First-principles data

| Crystal | Space group | Method | Remark | net magnetization [μB/atom] |
|---|---|---|---|---|
| Bi7Se11 | No. 164 | r2SCAN+rVV10 | the magnetic order is undecided | 0.02 |
| calcium metasilicate perovskite | No. 140 | r2SCAN | - | 0.00 |
| WPoO6 | R-3 | r2SCAN+U | - | 0.00 |
| Mo6S8Ti | No. 1 | r2SCAN | - | 0.00 |